Simulation summary

- omega-titanium, [0001] axis strained by +1.5%, remaining dimensions unchanged: DFT (PBEsol) (remark: without LO-TO splitting) highest phonon wavenumber at q = 0 (without LO–TO splitting) 218 cm-1
- orthorhombic PdNb2 (Fmmm, No. 69), ε_biax = -1% in the (100) plane: DFT-LDA density of electronic states g(E) within roughly 0.2 eV on either side of the Fermi level 0.670 states/eV per atom, average band velocity magnitude at EF 5.204 10⁵ m/s, E(ε) − E(0) 1.676 meV atom⁻¹, half-trace of the in-plane stress tensor (compression negative) -1.555 GPa